{"formula": "rhombohedral Sc4Co2Au", "sg": "R-3m, No. 166", "xc": "PET-OMat-S (machine-learned potential)", "incompressibility [GPa]": 92}
{"formula": "triclinic CuAgAs2O4", "sg": "P1, No. 1", "xc": "r²SCAN", "remark": "doubtful: two programs disagree under PBEsol", "incompressibility [GPa]": 31}
{"formula": "cubic SrGeS3", "sg": "Pm-3m, No. 221", "xc": "GGA-PBEsol", "incompressibility [GPa]": 70}
{"formula": "hexagonal Zr6VSb2", "sg": "P-62m, No. 189", "xc": "GGA-PBEsol", "incompressibility [GPa]": 116}
{"formula": "BaIn2Te4", "sg": "P4/nbm", "xc": "PET-OMat-S (machine-learned potential)", "incompressibility [GPa]": 18}
{"formula": "rhombohedral Zn3Ga5", "sg": "R-3m, No. 166", "xc": "r²SCAN", "incompressibility [GPa]": 66}
{"formula": "trigonal LaVN2", "sg": "P3121, No. 152", "xc": "GGA-PBEsol", "incompressibility [GPa]": 148}
{"formula": "monoclinic Mg4Te3S", "sg": "Cm, No. 8", "xc": "HSE", "incompressibility [GPa]": 41}
{"formula": "orthorhombic CuSbTe", "sg": "Pnma, No. 62", "xc": "GGA-PBEsol", "incompressibility [GPa]": 53}
{"formula": "orthorhombic Ag2SnS2Se", "sg": "Cmc21, No. 36", "xc": "GGA-PBEsol", "incompressibility [GPa]": 57}
{"formula": "orthorhombic CsRbS2", "sg": "Imm2, No. 44", "xc": "MACE-MPA-0 (machine-learned potential)", "incompressibility [GPa]": 15}
{"formula": "tetragonal Cu2TlAlS4", "sg": "I-4, No. 82", "xc": "GGA-PBEsol", "incompressibility [GPa]": 77}
{"formula": "tetragonal Ta2NbSi2", "sg": "P4/mbm, No. 127", "xc": "GGA-PBEsol", "incompressibility [GPa]": 217}
{"formula": "hexagonal Zr4RuAlC2", "sg": "P-6m2, No. 187", "xc": "GGA-PBEsol", "incompressibility [GPa]": 154}
{"formula": "tetragonal Ti2FePt", "sg": "P4/mmm, No. 123", "xc": "GGA-PBEsol", "incompressibility [GPa]": 209}
{"formula": "monoclinic Pt2ZnSi2", "sg": "C2/m, No. 12", "xc": "GGA-PBEsol", "incompressibility [GPa]": 162}